Calculated properties

NbMo5 (Cmmm); DFT-r2SCAN; average volume per atom 16 Å3/atom
HfN₄TaTi₂ (I4/mmm); PET-OMAD-S (machine-learned potential); formation energy per atom -1.7 eV/atom
Ti4Al (I4/m); DFT-r2SCAN; density of states within about 0.2 eV of the Fermi energy 1.219 states/eV per atom; ħω_p (directional average) 2.906 eV; intraband plasma frequency ωp (E ∥ ab) 3.063 eV; c-axis Drude plasma frequency 2.565 eV; ρ0λ averaged over transport directions 12.75 10⁻¹⁶ Ω m²; in-plane ρλ product 11.55 10⁻¹⁶ Ω m²
Mg2HgZnS4 (P3m1); HISS; average volume per atom 22 Å3/atom
CaCdCl₂H₂O₂ (P3m1); BEEF-vdW; GH 11.98 GPa; Young's modulus (Voigt–Reuss–Hill average) 31.23 GPa; c11 73.58 GPa; c12 30.91 GPa; c13 15.74 GPa
BaSc₂Te₄ (Cccm), on the lattice of BaIn2Te4; DFT-r2SCAN; theoretical VBM–CBM gap 1.8 eV
rock-salt scandium monosulphide, -0.75% uniaxial strain along [001]; M06-SX; density of states within about 0.2 eV of the Fermi energy 0.375 states/eV per atom; mean Fermi speed 10.61 10⁵ m/s; total energy per atom referenced to zero strain 1.333 meV atom⁻¹; uniaxial stress (+ tensile, − compressive) -2.325 GPa
Zn2Cd3SSe4 (Imm2); DFT-HSE06; theoretical Eg (direct) 1.872 eV